Within r²SCAN, Co13Pt3 (Pmm2, No. 25) is found to have a bulk elastic modulus of 227 GPa. CeMnFeB6 (Imm2, No. 44) was studied in r²SCAN, where its bulk elastic modulus equals 206 GPa.